Computed values

At the r2SCAN meta-GGA level, GdMg₂Tl₅ (P4/mmm) shows a density of 9.60 g/cm³, a cohesive energy of 2.31 eV/atom and a states at Fermi level of 0.46 per eV per atom.
According to DFT (PBE), LuIr₃ (Pm3̄m) has a density of 19.24 g/cm³, an energy above competing phases of 128 meV/atom, a cohesive energy of 7.01 eV/atom and a states at Fermi level of 1.22 per eV per atom.
According to r2SCAN meta-GGA, YPt₂Al₂ (P4/nmm) has a density of 9.74 g/cm³, a cohesive energy of 5.74 eV/atom and a states at Fermi level of 0.57 per eV per atom.
According to r2SCAN meta-GGA, TiNb₃O₆ (R3̄) has a density of 5.37 g/cm³, an energy above competing phases of -53 meV/atom and a cohesive energy of 6.89 eV/atom.